Simulation summary

Formula	Space group	Case	Functional	Result
ZrN	No. 225	under a constant hydrostatic pressure of 8 GPa, in tension along [111], other stresses relaxed, stress and strain counted from the hydrostatic state	r²SCAN	effective elastic modulus of the slowest sound wave at tensile strain ε = 15% 77.1 GPa; effective elastic modulus of the slowest sound wave at tensile strain ε = 20% 23.6 GPa
BeTe	No. 216	in shear on (111) along [-1-12], other stresses relaxed	r²SCAN	minimum eigenvalue of the acoustic tensor at 28% shear strain 5.4 GPa